compound & space group & functional & result \\
\hline
Mg2Au4ZnSn & R-3m & r²SCAN & electrons per atom (filled shells, Au 5d) 9.8; band centre from the Fermi level (filled shells, Au 5d) -5.10 eV; electrons per atom (filled shells, Zn 3d) 10; band centre from the Fermi level (filled shells, Zn 3d) -7.82 eV; electrons per atom (filled shells, Sn 5s) 1.7; band centre from the Fermi level (filled shells, Sn 5s) -7.52 eV \\
PdPrSn & P-62m & r²SCAN & electrons per atom (filled shells, Pr 5d) 2.2; band centre from the Fermi level (filled shells, Pr 5d) -2.42 eV; electrons per atom (filled shells, Pd 4d) 9.3; band centre from the Fermi level (filled shells, Pd 4d) -3.48 eV; electrons per atom (filled shells, Sn 5s) 1.4; band centre from the Fermi level (filled shells, Sn 5s) -7.68 eV \\
Ca2PtGa12 & P4/mmm & r²SCAN & electrons per atom (filled shells, Pt 5d) 8.9; band centre from the Fermi level (filled shells, Pt 5d) -4.17 eV; electrons per atom (filled shells, Ga 4s) 1.1; band centre from the Fermi level (filled shells, Ga 4s) -6.77 eV; electrons per atom (filled shells, Ga 4p) 2.2; band centre from the Fermi level (filled shells, Ga 4p) -3.64 eV \\
pyrite-type nickel diselenide & Pa-3 & r²SCAN & electrons per atom (filled shells, Ni 3d) 8.6; band centre from the valence band top (filled shells, Ni 3d) -2.80 eV; electrons per atom (filled shells, Se 4p) 4.4; band centre from the valence band top (filled shells, Se 4p) -4.15 eV \\
TiZn3Ga3 & R-3m & r²SCAN & electrons per atom (filled shells, Ti 3d) 3.3; band centre from the Fermi level (filled shells, Ti 3d) -1.38 eV; electrons per atom (filled shells, Zn 3d) 10; band centre from the Fermi level (filled shells, Zn 3d) -7.39 eV; electrons per atom (filled shells, Ga 4s) 1.2; band centre from the Fermi level (filled shells, Ga 4s) -6.49 eV \\
BHf$_2$Sb & P6$_3$/mmc & r²SCAN & electrons per atom (filled shells, Hf 5d) 3.0; band centre from the Fermi level (filled shells, Hf 5d) -2.58 eV; electrons per atom (filled shells, B 2p) 2.7; band centre from the Fermi level (filled shells, B 2p) -2.17 eV; electrons per atom (filled shells, Sb 5s) 1.5; band centre from the Fermi level (filled shells, Sb 5s) -9.85 eV \\
Ag$_3$Br$_2$S$_2$ & C2/m & r²SCAN & electrons per atom (filled shells, Ag 4d) 9.8; band centre from the Fermi level (filled shells, Ag 4d) -3.47 eV; electrons per atom (filled shells, S 3p) 4.4; band centre from the Fermi level (filled shells, S 3p) -4.15 eV; electrons per atom (filled shells, Br 4p) 5.6; band centre from the Fermi level (filled shells, Br 4p) -3.16 eV \\
CuZn2IrO6 & P21/c & r²SCAN+U & electrons per atom (filled shells, O 2p) 5.0; band centre from the Fermi level (filled shells, O 2p) -3.70 eV \\